* gaseous octamethylcyclotetrasiloxane (OMCTS), C atom (bonded to 3 H and Si; one of 8 alike), isolated molecular species: HSE06 ΔSCF on r2SCAN+rVV10 geometries core-level C 1s binding energy (from the vacuum level, calibrated to one measured line) 289.79 eV, core-level C 1s binding-energy shift (relative to C bonded to 4 H in gaseous CH4) -1.05 eV
* Si(100)-(2×1):H with H–Si–Si–H dimers, C atom (in C12H30HfN3; bonded to 2 H, N and C; one of 6 alike) of the adsorbed product of the step Si-H* + Hf(NEt2)4 → Si-Hf(NEt2)3* + HNEt2, at a coverage of 0.85/nm²: PBEsol ΔSCF on r2SCAN+rVV10 geometries (remark: its lab check passed, but had no case like this; the product may have lower forms) core-level C 1s binding energy (from the vacuum level of the adsorbate-free surface, calibrated to one measured line) 290.77 eV
* gaseous 2,4-dimethyl-1,3-pentadiene (Hdmpd), C atom (bonded to H and 2 C), isolated molecular species: HSE06 ΔSCF on r2SCAN+rVV10 geometries core-level C 1s binding energy (from the vacuum level, calibrated to one measured line) 289.83 eV, core-level C 1s binding-energy shift (relative to C bonded to 4 H in gaseous CH4) -1.01 eV
* bare, unpassivated NiSi(010) (space group No. 62, Pnma setting, b shortest), C atom (in C4F5; bonded to F and 2 C, and to Si of the surface) of reacted hexafluorobutadiene (split into C4F5 (on Ni and Si) and F (on Si)), at a coverage of 0.89/nm²: RPBE ΔSCF on r2SCAN+rVV10 geometries (remark: its lab check passed, but had no case like this; the thin slab distorts; the surface is metastable, as it has a lower form; other products may be lower) core-level C 1s binding energy (from the Fermi level, calibrated to one measured line) 285.70 eV
* uncovered (111) face of copper, C atom (bonded to 3 H and O; one of 4 alike) of intact adsorbed Hf(OMe)4, at a coverage of 1.14/nm²: RPBE ΔSCF on r2SCAN+rVV10 geometries (remark: its lab check passed, but had no case like this) core-level C 1s binding energy (from the Fermi level, calibrated to one measured line) 286.29 eV
* clean ($\bar{1}$11) face of HfO$_2$ in the monoclinic phase, C atom (in C9H24HfN3; bonded to 3 H and N; C-N 1.48 Å; one of 2 alike) of the adsorbed product of the step Hf(NEtMe)4 → Hf(NEtMe)3* + NEtMe*, at a coverage of 0.76/nm²: r2SCAN ΔSCF on r2SCAN+rVV10 geometries (remark: its lab check passed, but had no case like this; the product may have lower forms) core-level C 1s binding energy (from the vacuum level of the adsorbate-free surface, calibrated to one measured line) 290.74 eV
* SiO$_2$(0001) (α-quartz, 9.7 geminal silanols/nm²), C atom (in C12H33N4Zr; bonded to 3 H and C; C-C 1.52 Å; one of 3 alike) of reacted Zr(NEtMe)4 (turned into C12H33N4Zr (with H from the slab, on O)), at a coverage of 0.70/nm²: HSE06 ΔSCF on r2SCAN+rVV10 geometries (remark: its lab check passed, but had no case like this; other products may be lower) core-level C 1s binding energy (from the vacuum level of the adsorbate-free surface, calibrated to one measured line) 290.04 eV
* gaseous tert-butanol (tBuOH), C atom (bonded to 3 H and C; one of 3 alike), isolated molecule: PBEsol ΔSCF on r2SCAN+rVV10 geometries core-level C 1s binding energy (from the vacuum level, calibrated to one measured line) 290.55 eV, core-level C 1s binding-energy shift (relative to C bonded to 4 H in gaseous CH4) -0.29 eV
* gaseous benzotriazole, C atom (bonded to H and 2 C; C-C 1.38 to 1.39 Å), isolated molecular species: PBEsol ΔSCF on r2SCAN+rVV10 geometries core-level C 1s binding energy (from the vacuum level, calibrated to one measured line) 290.85 eV, core-level C 1s binding-energy shift (relative to C bonded to 4 H in gaseous CH4) 0.01 eV
* bare α-Al2O3(0001), C atom (in C2H6N; bonded to 3 H and N; one of 2 alike) of the adsorbed product of the step SiMe2(NMe2)2 → SiMe2(NMe2)* + NMe2*, coverage 0.73 per nm²: PBEsol ΔSCF on r2SCAN+rVV10 geometries (remark: its lab check passed, but had no case like this; the product may have lower forms) core-level C 1s binding energy (from the vacuum level of the adsorbate-free surface, calibrated to one measured line) 289.64 eV
* clean RuAl(110), C atom (bonded to O and Mo, and to 2 Ru and Al of the surface; one of 2 alike) of intact adsorbed Mo(CO)6, at a coverage of 1.00/nm²: PBEsol ΔSCF on r2SCAN+rVV10 geometries (remark: its lab check passed, but had no case like this; at best metastable, as a reacted form is lower) core-level C 1s binding energy (from the Fermi level, calibrated to one measured line) 285.43 eV
* hydroxylated monoclinic ZrO2(-111), with 4.5 bridging OH per nm², C atom (in C6H17N2OZr; bonded to 2 H, N and C; one of 2 alike) of the adsorbed product of the step O-Zr(NEtMe)3* + H2O → O-Zr(NEtMe)2(OH)* + HNEtMe (earlier: Zr(NEtMe)4 binds at O-H and loses NEtMe as HNEtMe), coverage 0.75 per nm²: HSE06 ΔSCF on r2SCAN+rVV10 geometries (remark: its lab check passed, but had no case like this; the product may have lower forms) core-level C 1s binding energy (from the vacuum level of the adsorbate-free surface, calibrated to one measured line) 290.53 eV
* gaseous (1,5-cyclooctadiene)(ethylcyclopentadienyl)iridium (Ir(EtCp)(cod)), C atom (bonded to H, 2 C and Ir; C-C 1.42 to 1.44 Å, C-Ir 2.28 Å; one of 2 alike), isolated molecular species: RPBE ΔSCF on r2SCAN+rVV10 geometries (remark: its lab check passed, but lacked some of these elements) core-level C 1s binding energy (from the vacuum level, calibrated to one measured line) 289.87 eV, core-level C 1s binding-energy shift (relative to C bonded to 4 H in gaseous CH4) -0.97 eV
* uncovered (0001) face of ruthenium, C atom (in CH3; bonded to 3 H, and to 3 Ru of the surface) of reacted Pt(MeCp)Me3 (split into C2H6Pt (on Ru), C6H7 (on Ru) and CH3 (on Ru)), at a coverage of 0.99/nm²: PBEsol ΔSCF on r2SCAN+rVV10 geometries (remark: its lab check passed, but had no case like this; other products may be lower) core-level C 1s binding energy (from the Fermi level, calibrated to one measured line) 284.33 eV
* gaseous (hexafluoroacetylacetonato)(vinyltrimethylsilane)copper (Cu(hfac)(vtms)), C atom (bonded to 3 F and C; one of 2 alike), isolated molecular species: r2SCAN ΔSCF on r2SCAN+rVV10 geometries (remark: its lab check passed, but lacked some of these elements) core-level C 1s binding energy (from the vacuum level, calibrated to one measured line) 298.12 eV, core-level C 1s binding-energy shift (relative to C bonded to 4 H in gaseous CH4) 7.28 eV, initial-state part of the C 1s shift (relative to C bonded to 4 H in gaseous CH4) 7.79 eV, final-state (screening) part of the C 1s shift (relative to C bonded to 4 H in gaseous CH4) -0.51 eV
* clean TiN(100), C atom (bonded to 2 H, O and C) of intact adsorbed EtOH, at a coverage of 0.86/nm²: PBEsol ΔSCF on r2SCAN+rVV10 geometries (remark: its lab check passed, but had no case like this; the hole is probably overscreened in this small cell) core-level C 1s binding energy (from the Fermi level, calibrated to one measured line) 287.73 eV
* gaseous tetrakis(tert-butoxo)tin (Sn(OtBu)4), C atom (bonded to 3 H and C; one of 12 alike), isolated molecular species: HSE06 ΔSCF on r2SCAN+rVV10 geometries core-level C 1s binding energy (from the vacuum level, calibrated to one measured line) 290.09 eV, core-level C 1s binding-energy shift (relative to C bonded to 4 H in gaseous CH4) -0.75 eV
* Ir(111), with a quarter layer of O in fcc hollows (2×2), C atom (bonded to H, 2 C and Ru, and to Ir of the surface) of intact adsorbed RuCp2, coverage 0.98 per nm²: r2SCAN ΔSCF on r2SCAN+rVV10 geometries (remark: its lab check passed, but had no case like this; partly dissociated, with a bond stretched by over 18%) core-level C 1s binding energy (from the Fermi level, calibrated to one measured line) 284.98 eV
* bare CoSi2(111), ending in a Si-Co-Si trilayer, C atom (bonded to 2 H and 2 C) of intact adsorbed CpH, coverage 0.91 per nm²: r2SCAN ΔSCF on r2SCAN+rVV10 geometries (remark: its lab check passed, but had no case like this) core-level C 1s binding energy (from the Fermi level, calibrated to one measured line) 284.28 eV
* hydroxylated hexagonal La2O3(0001), with 10.0 OH per nm², C atom (in CH3O3S; bonded to 3 H and S) of the adsorbed product of the step OH* + MeSO3H → O3SMe* + H2O, coverage 0.83 per nm²: PBEsol ΔSCF on r2SCAN+rVV10 geometries (remark: its lab check passed, but had no case like this; one of several forms of this termination; the surface is metastable, as it has a lower form; the product may have lower forms; a little less sure, as it converged slowly) core-level C 1s binding energy (from the vacuum level of the adsorbate-free surface, calibrated to one measured line) 290.14 eV
* Mo(110) surface with a 1/2 ML (2×1) oxygen overlayer in threefold sites, C atom (bonded to O and Ru, and to 3 Mo of the surface) of intact adsorbed RuCpEt(CO)2, at a coverage of 0.89/nm²: RPBE ΔSCF on r2SCAN+rVV10 geometries (remark: its lab check passed, but had no case like this) core-level C 1s binding energy (from the Fermi level, calibrated to one measured line) 285.18 eV
* gaseous butanal, C atom (bonded to H, O and C), isolated molecular species: PBEsol ΔSCF on r2SCAN+rVV10 geometries core-level C 1s binding energy (from the vacuum level, calibrated to one measured line) 293.59 eV, core-level C 1s binding-energy shift (relative to C bonded to 4 H in gaseous CH4) 2.75 eV
* bare AlN(10-10), C atom (bonded to 3 H and Ga, and to Al of the surface) of intact adsorbed GaMe3, coverage 1.08 per nm²: r2SCAN ΔSCF on r2SCAN+rVV10 geometries (remark: its lab check passed, but had no case like this; partly dissociated, with a bond stretched by over 18%; at best metastable, as a reacted form is lower) core-level C 1s binding energy (from the vacuum level of the adsorbate-free surface, calibrated to one measured line) 288.61 eV
* uncovered (0001) face of cobalt, C atom (in C10H8Co; bonded to H, 2 C and Co; one of 8 alike) of reacted CoCp2 (split into C10H8Co (on Co) and 2 × H (on Co)), at a coverage of 1.19/nm²: r2SCAN ΔSCF on r2SCAN+rVV10 geometries (remark: its lab check passed, but had no case like this; other products may be lower) core-level C 1s binding energy (from the Fermi level, calibrated to one measured line) 284.56 eV
* clean surface of InGaZnO$_4$ in the amorphous phase, C atom (bonded to O and Co; C-O 1.14 Å, C-Co 1.76 Å; one of 5 alike) of intact adsorbed dicobalt hexacarbonyl tert-butylacetylene, at a coverage of 0.86/nm²: HSE06 ΔSCF on r2SCAN+rVV10 geometries (remark: its lab check passed, but had no case like this; one small patch, and a learned potential made the glass; less sure, as electrons probably drifted into a level that the hole pulls down) core-level C 1s binding energy (from the vacuum level of the adsorbate-free surface, calibrated to one measured line) 293.71 eV
* clean GaN(10$\bar{1}$0), C atom (bonded to 2 H, O and C) of intact adsorbed EtOH, at a coverage of 1.01/nm²: PBEsol ΔSCF on r2SCAN+rVV10 geometries (remark: its lab check passed, but had no case like this; at best metastable, as a reacted form is lower) core-level C 1s binding energy (from the vacuum level of the adsorbate-free surface, calibrated to one measured line) 291.56 eV
* gaseous pentamethylcyclopentadiene (C5Me5H), C atom (bonded to 3 H and C; C-C 1.49 Å; the higher in binding energy of 2 such; one of 2 alike), isolated molecule: RPBE ΔSCF on r2SCAN+rVV10 geometries core-level C 1s binding energy (from the vacuum level, calibrated to one measured line) 290.30 eV, core-level C 1s binding-energy shift (relative to C bonded to 4 H in gaseous CH4) -0.54 eV
* gaseous trimethoxoaluminium (Al(OMe)3), C atom (bonded to 3 H and O; one of 3 alike), isolated molecular species: PBEsol ΔSCF on r2SCAN+rVV10 geometries (remark: its lab check passed, but lacked some of these elements) core-level C 1s binding energy (from the vacuum level, calibrated to one measured line) 292.16 eV, core-level C 1s binding-energy shift (relative to C bonded to 4 H in gaseous CH4) 1.32 eV
* bare Si$_{0.5}$Ge$_{0.5}$(100) slab with surface dimers buckled in a p(2 × 2) pattern, C atom (bonded to H and 2 C) of intact adsorbed hexafluoroacetylacetone (enol), at a coverage of 0.82/nm²: PBEsol ΔSCF on r2SCAN+rVV10 geometries (remark: its lab check passed, but had no case like this; one random arrangement of the alloy; less sure, as electrons probably drifted into a level that the hole pulls down) core-level C 1s binding energy (from the vacuum level of the adsorbate-free surface, calibrated to one measured line) 289.54 eV
* clean C54-TiSi$_2$(001), C atom (bonded to O and Co, and to Si and Ti of the surface) of intact adsorbed CoCp(CO)2, at a coverage of 0.64/nm²: r2SCAN ΔSCF on r2SCAN+rVV10 geometries (remark: its lab check passed, but had no case like this; the thin slab distorts; the surface is metastable, as it has a lower form; at best metastable, as a reacted form is lower; a bond of the surface opens) core-level C 1s binding energy (from the Fermi level, calibrated to one measured line) 285.13 eV
* clean β-Si$_3$N$_4$(0001) surface, C atom (bonded to 3 H and N; one of 8 alike) of intact adsorbed Hf(NMe2)4, at a coverage of 0.67/nm²: HSE06 ΔSCF on r2SCAN+rVV10 geometries (remark: its lab check passed, but had no case like this; the surface is metastable, as it has a lower form; partly dissociated, with a bond stretched by over 18%) core-level C 1s binding energy (from the vacuum level of the adsorbate-free surface, calibrated to one measured line) 291.23 eV
* gaseous hexacarbonylchromium (Cr(CO)6), C atom (bonded to O and Cr; one of 6 alike), isolated molecular species: RPBE ΔSCF on r2SCAN+rVV10 geometries core-level C 1s binding energy (from the vacuum level, calibrated to one measured line) 293.22 eV, core-level C 1s binding-energy shift (relative to C bonded to 4 H in gaseous CH4) 2.38 eV